Computed values

## La2Pt3SnGe4 (#115)
r²SCAN results
4p-projected local density of states at the Fermi level per eV per germanium atom: 0.21

## Sc2Fe2CP2 (#12)
r²SCAN results
3d-projected local density of states at the Fermi level per eV per scandium atom: 0.57
3d-projected local density of states at the Fermi level per eV per iron atom: 0.79
2p-projected local density of states at the Fermi level per eV per carbon atom: 0.12
3p-projected local density of states at the Fermi level per eV per phosphorus atom: 0.15

## ScVMn4 (R3m)
r²SCAN results
3d-projected local density of states at the Fermi level per eV per scandium atom: 0.62
3d-projected local density of states at the Fermi level per eV per vanadium atom: 0.55
3d-projected local density of states at the Fermi level per eV per manganese atom: 0.54

## BaYPd2As2 (#164)
r²SCAN results
5d-projected local density of states at the Fermi level per eV per barium atom: 0.10
4d-projected local density of states at the Fermi level per eV per yttrium atom: 0.22
4d-projected local density of states at the Fermi level per eV per palladium atom: 0.20
4s-projected local density of states at the Fermi level per eV per arsenic atom: 0.011
4p-projected local density of states at the Fermi level per eV per arsenic atom: 0.27

## NiRh7 (#225)
r²SCAN results
3d-projected local density of states at the Fermi level per eV per nickel atom: 0.78
4d-projected local density of states at the Fermi level per eV per rhodium atom: 1.05

## Y3CoZn (P-1)
r²SCAN results
4d-projected local density of states at the Fermi level per eV per yttrium atom: 0.77
3d-projected local density of states at the Fermi level per eV per cobalt atom: 0.51
3d-projected local density of states at the Fermi level per eV per zinc atom: 0.011

## Cu4PdS4 (#121)
r²SCAN results
3d-projected local density of states at the Fermi level per eV per copper atom: 0.42
4d-projected local density of states at the Fermi level per eV per palladium atom: 1.02
3p-projected local density of states at the Fermi level per eV per sulfur atom: 0.72

## Y5IrIn4 (P4/mmm)
r²SCAN results
4d-projected local density of states at the Fermi level per eV per yttrium atom: 0.49
5d-projected local density of states at the Fermi level per eV per iridium atom: 0.66
5s-projected local density of states at the Fermi level per eV per indium atom: 0.041
5p-projected local density of states at the Fermi level per eV per indium atom: 0.23